When In adatom at a close-packed Nb(110) step is calculated with PBEsol, the dNN(Nb) at the step foot is 2.85 angstrom, the Bader net atomic charge at the bottom of the step is -0.29 e and the size of the Hirshfeld local spin moment at the step foot is 0.00 μ_B.